Calculated properties

MgCoO$_2$ (P3m1) | rigid-ion Morse (force field) | Voigt–Reuss–Hill shear modulus 31.45 GPa | E$_{VRH}$ 86.62 GPa | elastic stiffness coefficient c$_{11}$ 170.5 GPa | elastic stiffness coefficient c$_{12}$ 111.2 GPa | elastic stiffness coefficient c$_{13}$ 98.60 GPa | elastic stiffness coefficient c$_{33}$ 124.4 GPa